First-principles data

r2SCAN on r2SCAN+rVV10 geometries run on clean cubic TaN(100) in a distorted geometry, O atom (bonded to H and C, and to Ta of the surface; donating an H bond to O) of intact adsorbed hexafluoroacetylacetone (enol), coverage 0.65 per nm² (remark: the thin slab distorts; the surface is metastable, as it has a lower form) finished: Bader charge of O (ground state) = -1.18 e, Bader charge of O (with the core hole, counting its charge) = -0.77 e, adsorbate's gain of Bader electrons with the core hole (which overstates the charge transfer) = 0.54
r2SCAN meta-GGA run on quartz (silica) (P3_221), S_O–As_Si pair, charge +1 finished: Bader charge of O (one atom 3.8 Å from the defect's centre) = -1.62 e
r2SCAN meta-GGA run on monoclinic gallium(III) oxide, Ga_i–Al_Ga pair, charge +3, on the Ga site with 4 O at 1.84 to 1.87 Å finished: Bader charge of O (one atom 1.3 Å from the defect's centre) = -1.42 e, Bader charge of Ga (one atom 1.5 Å from the defect's centre) = 1.86 e, Bader charge of O (mean over 2 atoms 1.9 Å from the defect's centre) = -1.42 e, Bader charge of O (one atom 2.2 Å from the defect's centre) = -1.26 e, Bader charge of Ga (one atom 3.0 Å from the defect's centre) = 1.91 e, Bader charge of O (mean over 2 atoms 3.0 Å from the defect's centre) = -1.30 e
r2SCAN meta-GGA run on TiB2 (P6/mmm), O migration by the interstitial mechanism, at the highest saddle for diffusion in three dimensions, O next to 2 B finished: Bader charge of O = -1.76 e, Bader volume of O = 8.3 Å³
r2SCAN on r2SCAN+rVV10 geometries run on hydroxylated m-ZrO2(-111) slab with 4.5 bridge-bonded OH per nm² of surface, surface O atom (bonded to 3 Zr, and to Zr of the adsorbate; 0.9 Å below the adsorbate-free surface's top heavy atom) beside the adsorbed product of the step O-Zr(NMe2)3* + O3 → O-Zr(NMe2)2(NMeCH2-OOOH)* (earlier: Zr(NMe2)4 binds at O-H and loses NMe2 as HNMe2), coverage 0.75 per nm² (remark: the product may have lower forms) finished: Bader charge of O (ground state) = -1.37 e, Bader charge of O (with the core hole, counting its charge) = -0.85 e
r2SCAN meta-GGA run on monoclinic hafnia, Zr_Hf–C_O pair, charge -2, on the O site with 4 Hf at 2.14 to 2.25 Å finished: Bader charge of O (one atom 2.2 Å from the defect's centre) = -1.29 e, Bader charge of O (mean over 2 atoms 2.3 Å from the defect's centre) = -1.35 e, Bader charge of Hf (mean over 3 atoms 2.6 Å from the defect's centre) = 2.51 e, Bader charge of O (one atom 2.6 Å from the defect's centre) = -1.30 e, Bader charge of O (one atom 2.9 Å from the defect's centre) = -1.36 e, Bader charge of O (one atom 3.1 Å from the defect's centre) = -1.30 e
r2SCAN meta-GGA run on cubic yttria, Si_Y, charge -1, on the Y site with 6 O at 2.25 to 2.33 Å finished: Bader charge of O (one atom 1.6 Å from the defect's centre) = -1.59 e, Bader charge of O (mean over 2 atoms 1.7 Å from the defect's centre) = -1.59 e, Bader charge of O (mean over 2 atoms 3.1 Å from the defect's centre) = -1.42 e, Bader charge of O (one atom 3.3 Å from the defect's centre) = -1.42 e, Bader charge of Y (mean over 3 atoms 3.4 Å from the defect's centre) = 2.15 e, Bader charge of Y (one atom 3.5 Å from the defect's centre) = 2.19 e
r2SCAN on r2SCAN+rVV10 geometries run on hydroxyl-covered wurtzite-type ZnO(0001) bearing 5.6 bridge-bonded OH groups per square nanometer, surface O atom (bonded to 3 Zn, and to In of the adsorbate; 0.1 Å below the adsorbate-free surface's top heavy atom) beside the adsorbed product of the step O-H* + InMe3 → O-InMe2* + CH4, coverage 0.92 per nm² (remark: the slab has an unscreened polarization field; the product may have lower forms) finished: Bader charge of O (ground state) = -1.27 e, Bader charge of O (with the core hole, counting its charge) = -0.82 e